SrAg2ZnF8 [#2] / HSE06 / calculated band gap: 2.90 eV
Na3AsS3 [P213] / HSE06 / calculated least direct gap: 3.52 eV / calculated band gap with spin-orbit coupling: 3.41 eV
Cu5Au2 [#12] / r2SCAN / unscreened plasma energy of free electrons: 8.19 eV / least unscreened plasma energy over polarisations: 8.02 eV / plasmonic quality −ε1/ε2 at 633 nm: 1.1 / sunlight absorbed by an opaque piece: 22 % / daylight through a 10 nm film: 39 % / width of hyperbolic range: 0.00 eV
MgCN2 [#166] / GW (G0W0@r²SCAN) / calculated band gap: 6.74 eV